According to PET-OMat-S (machine-learned potential), AgCu in P63/mmc (remark: without LO-TO splitting) has a highest zone-center phonon frequency of 266 cm-1. At the PET-OMat-S (machine-learned potential) level, PdPtFeV in I4̄m2 shows a volume of 14.0 Å³/atom. At the r2SCAN meta-GGA level, In₂CaAs₂ in R3̄m (remark: without LO-TO splitting) shows a highest zone-center phonon frequency of 212 cm-1. At the HSE06 hybrid DFT level, La₃P₂Se in C2/m shows a density of states within about 0.4 eV of the Fermi level of 0.271 states/eV per atom and a highest zone-centre vibration of the computed cell of 269.8 cm⁻¹. At the r2SCAN meta-GGA level, AlGa₂Ti in I4̄m2 shows a phonon-limited resistivity at 300 K of 11.0 μΩ cm. According to DFT (PBEsol), Cs₃F₂Cl in P3̄m1 has a volume of 30.5 Å³/atom. According to SevenNet-l3i5 (machine-learned potential), Ga₂In₃As₅ in R3m (+1.5% biaxial strain in the (0001) plane) has an energy relative to the unstrained cell of 3.549 meV/atom and a mean in-plane stress, positive in tension of 1.364 GPa. At the DFT-LDA level, SnSi₄C₅ in I4̄ (remark: doubtful: it includes the strain energy of another functional's geometry) shows a formation energy of -0.05 eV/atom.